Computed values

[vdW-DF2] SrPbSO6 (P312), with the lattice vectors of CaPbSO6 (remark: without LO-TO splitting): highest Γ-point phonon frequency = 664 cm^-1